First-principles data

When the (110) surface of PtAl3 (Pnma) (7.6 Å film) is calculated with PBEsol, the E_surf is 1.3 J m⁻².